Simulation summary

1. Lu2ZrWRu4 [R-3m]: r²SCAN magnetization M 0.00 μB/atom
2. AlRe4V3 [I4/mmm]: r²SCAN magnetization M 0.00 μB/atom